NSc3Zn (R-3c)
functional: HISS
calculated energy gap: 0.00 eV

(10-10)-oriented AuBaPd2 surface (R-3m), thickness t = 6.7 Å
functional: r2SCAN+SOC
calculated energy gap: 0.00 eV

Mg3RhCu2In3, (10-10) film, about 13 Å thick (on the ordered crystal's own axes), with Ga for the outermost In
functional: AM05
calculated energy gap: 0.00 eV

HfS3Se3Ti2 (Cm)
functional: HSE06+D3
calculated energy gap: 0.52 eV

CoV5 (Cmmm)
functional: HISS
calculated energy gap: 0.00 eV

MgY2Ag (P4/mmm), (110) surface, 10.4 Å film
functional: HISS
calculated energy gap: 0.00 eV

GaSc2Sn3, (001) slab, slab thickness of about 8 Å, indexed in the ordered cell, Sn atoms nearest the surface replaced with Al
functional: HISS+SOC
calculated energy gap: 0.00 eV

(10-11)-oriented As2Na2Th surface (P-3m1), thickness t = 13.7 Å
functional: HSE06
calculated energy gap: 0.58 eV

(11-20)-oriented C3Ca3Se surface (P-6m2), thickness t = 10.1 Å
functional: r2SCAN+D3(BJ)-ATM
calculated energy gap: 0.86 eV

(010)-oriented Ca3Ga4Mg2 surface (C2/m), thickness t = 9.0 Å
functional: PBEsol
calculated energy gap: 0.00 eV

NbPt2, (110) slab, about 10 Å thick, with titanium in place of the outermost niobium
functional: HSE06
calculated energy gap: 0.00 eV

(001)-oriented GeSi surface (P4_122), H-terminated 6.9 Å slab
functional: HISS
calculated energy gap: 2.81 eV
experimental value: Si0.5Ge0.5 (alloy, amorphous): optical gap 1.43 eV (film, hydrogenated a-Si,Ge:H, about 50 at.% Ge, magnetron sputtered, Tauc plot)

(10-11)-oriented Cu2Ir3 surface (R-3m), thickness t = 4.6 Å
functional: HSE06
calculated energy gap: 0.00 eV

(100)-oriented Ge6Mo2W surface (Fmmm), thickness t = 9.3 Å
functional: v2-sregTM
calculated energy gap: 0.00 eV

Cd2K2RbS8Si2Tl (P222)
functional: CAM-B3LYP
calculated energy gap: 6.64 eV

(100)-oriented In2Ir surface (I4/mcm), thickness t = 12.8 Å
functional: HSE06
calculated energy gap: 0.00 eV